Computed values

compound & space group & system & theory & theoretical largest spacing between adjacent energy levels near the Fermi level [eV] & theoretical E_gap (HOMO-LUMO) [eV] \\
\hline
Mo4S5Te3 & Pm & neutral S interstitial, 24-atom cell & r2SCAN+D3(BJ)-ATM & 0.471 & 0.471 \\